DFT results

According to r²SCAN+rVV10, the reaction O-H* + WCl5 → O-WCl4* + HCl (first ligand exchange) on hydroxylated monoclinic HfO2(-111), with 2.3 terminal OH and 2.3 bridging OH per nm² (1.31 nm² cell) (remark: other bonds change too) has a zero-point correction to the activation barrier (from the adsorbed state) of -0.20 eV and a zero-point correction to the adsorption energy before reaction of 0.09 eV. At the r²SCAN+rVV10 level, the etch step (*Ge)(*GeH)2GeH + HBr(g) → (*GeH)2GeHBr + *GeH (HBr breaking the Ge-Ge back bond) on H/Ge(110) at a coverage of one H on every top-layer Ge atom (1.36 nm² surface cell) shows a zero-point correction to the activation barrier (from the adsorbed state) of -0.06 eV, a zero-point correction to the transition-state energy (relative to the separated reactants) of -0.05 eV, a zero-point correction to the adsorption energy before reaction of 0.01 eV and a zero-point correction to the reaction energy (from the separated reactants to the product) of 0.06 eV. According to r²SCAN+rVV10, the reaction Si-O-H* + ZrCl4 → Si-O-ZrCl3* + HCl (next cycle's ligand exchange; following O-H* + SiCl4 → O-SiCl3* + HCl and then O-SiCl3* + H2O → O-SiCl2(OH)* + HCl and then O-SiCl2(OH)* + H2O → O-SiCl(OH)2* + HCl and then O-SiCl(OH)2* + H2O → O-Si(OH)3* + HCl; the grafted Si is bonded to one O of the surface) on α-cristobalite SiO2(101) with a single-silanol density of 4.9 nm⁻² (1.63 nm² supercell) has a zero-point correction to the activation barrier (from the adsorbed state) of -0.13 eV, a zero-point correction to the transition-state energy (relative to the separated reactants) of -0.11 eV, a zero-point correction to the adsorption energy before reaction of 0.02 eV and a zero-point correction to the reaction energy (from the separated reactants to the separated products) of -0.13 eV. At the r²SCAN+rVV10 level, the reaction O-H* + InMe3 → O-InMe2* + CH4 (first ligand exchange) on Si(111), with one OH on each top Si atom (1.15 nm² supercell) shows a zero-point correction to the activation barrier (from the adsorbed state) of -0.10 eV, a zero-point correction to the transition-state energy (relative to the separated reactants) of -0.03 eV, a zero-point correction to the adsorption energy before reaction of 0.06 eV and a zero-point correction to the reaction energy (from the separated reactants to the separated products) of 0.06 eV. At the r²SCAN+rVV10 level, the reaction O-H* + [Cu(iPr-amd)]2 → O-Cu2(iPr-amd)* + HiPr-amd (first ligand exchange; iPr-amd = N,N'-diisopropylacetamidinato) on hydroxylated alpha-Al2O3 (0001) surface with 15.3 bridging OH groups per square nanometre (1.37 nm² surface cell) shows a zero-point correction to the activation barrier (from the adsorbed state) of -0.06 eV, a zero-point correction to the transition-state energy (relative to the separated reactants) of -0.07 eV, a zero-point correction to the adsorption energy before reaction of -0.02 eV and a zero-point correction to the reaction energy (from the separated reactants to the separated products) of 0.01 eV.